Calculations on Mo at the (210)[001] Σ5 STGB of bcc W (solute coverage 1.11 atoms/nm²) with PBEsol (remark: the same calculation in r2SCAN missed its lab check) yield a segregation energy from its most stable site in bulk W (negative if bound) (most stable site) of -0.21 eV.